At the PET-MAD-S 1.6 (machine-learned potential) level, ZrGe5N8 (I-4) shows a formation energy of -0.3 eV/atom.
At the DFT (r2SCAN) level, CrRh2Co (I4/mmm) shows a formation energy of 0.0 eV/atom.
According to DFT-PBEsol, potassium gallium disulfide (Pna21) has a formation energy of -1.0 eV/atom.
At the DFT-PBEsol level, PbHg3Se4 (Pmn21) shows a formation energy of -0.2 eV/atom.
According to DFT-PBEsol, Cd8Te3Se4S (Cm) has a formation energy of -0.5 eV/atom.
According to SOGGA, Ba3Mg6CuAg2In3 (Fmm2) (remark: doubtful: it includes the strain energy of another functional's geometry) has a formation energy of -0.2 eV/atom.
At the DFT (LDA) level, Hg3Zn2Te5 (R3m) (remark: doubtful: it includes the strain energy of another functional's geometry) shows a formation energy of -0.2 eV/atom.
At the DFT (r2SCAN) level, Hf3Ta3Ir10 (P2/m) shows a formation energy of -0.8 eV/atom.
At the MACE-MPA-0 (machine-learned potential) level, Cu4AlGa3Se2Te6 (P1) shows a formation energy of -0.3 eV/atom.
At the r²SCAN+SOC level, LaRhGe (P63/mmc) (remark: doubtful: it includes the strain energy of another functional's geometry) shows a formation energy of -0.9 eV/atom.
At the r²SCAN+SOC level, La2Rh3Zn (P63/mmc) (remark: doubtful: it includes the strain energy of another functional's geometry) shows a formation energy of -0.7 eV/atom.
At the optB88-vdW level, triclinic iridium ditelluride (P-1) (remark: doubtful: it includes the strain energy of another functional's geometry) shows a formation energy of -0.1 eV/atom.